First-principles data

B3PW91 predicts that GeHfO3 (R3m, No. 160) has a calculated electronic band gap of 5.2 eV.